1. HgZn3S3Se [R3m]: PBEsol compression modulus 69 GPa
2. RaSnF6 [R-3, #148]: PET-MAD-S 1.6+D3(BJ) (machine-learned potential) compression modulus 46 GPa
3. TiIr5 [Cmmm, #65]: PET-OMAD-S (machine-learned potential) compression modulus 331 GPa
4. Sc2Te [C2/m, #12]: PBEsol compression modulus 48 GPa
5. Hf2Ta3Si4 [P2_1/c, #14]: PET-MAD-S 1.6 (machine-learned potential) compression modulus 167 GPa
6. Zn5Se2Te3 [Imm2, #44]: Stillinger-Weber (force field) compression modulus 69 GPa
7. V2Ni8AlGa [P-1, #2]: PBEsol (remark: doubtful: it relaxed to a cell whose proportions differ from the given one's by over 8%) compression modulus 213 GPa
8. ZrSn2S4Se2 [C2/m, #12]: PET-MAD-S 1.6+D3(BJ) (machine-learned potential) compression modulus 35 GPa
9. Ca4Pt4SiGe3 [R3, #146]: r2SCAN compression modulus 85 GPa
10. TiCoNi2Si2 [P2_1/m, #11]: PET-OMat-S (machine-learned potential) compression modulus 187 GPa
11. Mg4In3Ga2 [C2/m]: PBEsol compression modulus 47 GPa
12. Y3Ag8 [C2/m]: PBEsol compression modulus 89 GPa
13. LaCu3Ge2 [P6_3/mmc, #194]: PBEsol compression modulus 108 GPa
14. MgZnIn2Si2N6 [P1, #1]: PBEsol compression modulus 170 GPa
15. BaMgGe [Pnma, #62]: MACE-MPA-0 (machine-learned potential) compression modulus 34 GPa
16. Ca3PdIn3Sn2 [P-62m, #189]: PBEsol compression modulus 55 GPa